Computed values

double perovskite LiBa2OsO6, (111)-oriented surface
functional: DFT (r2SCAN)
surface energy: 0.64 J/m2